## IrLiSiTi (F-43m), neutral point defect Va$_\text{Si}$, 64-atom cell
DFT (r2SCAN) results
total magnetic moment per cell: 2 μ_B
maximum atom-resolved spin moment: 0.150 μ_B

## BrCl$_{2}$Cs$_{3}$ (P-3m1), point defect Se$_\text{Br}$, 1 in 4
DFT (r2SCAN) results
total magnetic moment per cell: 1 μ_B

## 1T-PtS$_{2}$ (P-3m1), point defect Co$_\text{Pt}$, 16.7% Co
r²SCAN+rVV10 results
remark: doubtful
total magnetic moment per cell: 0.126 μ_B
maximum atom-resolved spin moment: 0.012 μ_B

## ilmenite CdO$_{3}$Sn (R-3), point defect Gd$_\text{Cd}$, 1 in 8
hybrid DFT (HSE06) results
remark: doubtful
total magnetic moment per cell: 7 μ_B
maximum atom-resolved spin moment: 6.854 μ_B

## O$_{6}$Sn$_{5}$ (P2$_{1}$/c), point defect F$_\text{O}$ (site 2 of 3), 1 in 24
DFT (LDA) results
remark: doubtful: the moment doesn't fit the electron count, so bands are partly filled on this k-mesh
total magnetic moment per cell: 0.556 μ_B
maximum atom-resolved spin moment: 0.228 μ_B

## CK (I4$_{1}$/acd), point defect B$_\text{C}$, 1 in 16
N12 results
total magnetic moment per cell: 1 μ_B
maximum atom-resolved spin moment: 0.333 μ_B

## wolframite-type MoNiO$_{4}$ (P2/c), point defect Pd$_\text{Mo}$, 1 in 4
DFT (r2SCAN) results
total magnetic moment per cell: 6 μ_B
maximum atom-resolved spin moment: 1.390 μ_B

## eulytine (Bi$_{4}$O$_{12}$Si$_{3}$), point defect Mg$_\text{Bi}$, 1 in 8
optPBE-vdW results
total magnetic moment per cell: 0.922 μ_B
maximum atom-resolved spin moment: 0.044 μ_B

## β-O$_{4}$SiSr$_{2}$ (P2$_{1}$/c), point defect Nb$_\text{Si}$, 1 in 4
DFT (PBEsol) results
total magnetic moment per cell: 1 μ_B
maximum atom-resolved spin moment: 0.266 μ_B

## antiperovskite Ca$_{3}$OSn (Pm-3m), point defect P$_\text{Sn}$, 1 in 8
DFT (PBEsol) results
remark: doubtful
total magnetic moment per cell: 0.244 μ_B
maximum atom-resolved spin moment: 0.005 μ_B

## Al2SiO5 (Pnnm), Ni substituting for Al (6-fold site), 1 in 8
DFT (PBEsol) results
total magnetic moment per cell: 1 μ_B
maximum atom-resolved spin moment: 0.769 μ_B

## β-OPb (Pbcm), point defect Ir$_\text{Pb}$, 1 in 16
DFT (r2SCAN) results
total magnetic moment per cell: 1 μ_B
maximum atom-resolved spin moment: 0.723 μ_B